Computed values

Formula  Symmetry  Case  Functional  Remark  Result
Ag1 Pd3  I4/mmm, #139  -  EAM (force field)  -  atomic volume 15.2 Å³ per atom
Cu2InGaTe4  I-42m  +1% biaxial strain in the (001) plane  r²SCAN  -  atomic volume 29.0 Å³ per atom
LaZr2N3  I4/mmm  -  MACE-MPA-0 (machine-learned potential)  -  modulus of rigidity (Hill average) 96.00 GPa; Young's modulus E in the Hill approximation 243.5 GPa; elastic tensor component C11 307.6 GPa; elastic tensor component C12 127.1 GPa; elastic tensor component C13 103.8 GPa; elastic tensor component C33 293.9 GPa
Fe1 Ir1 Ni1 V1  P-1, #2  -  r²SCAN  doubtful  atomic volume 12.4 Å³ per atom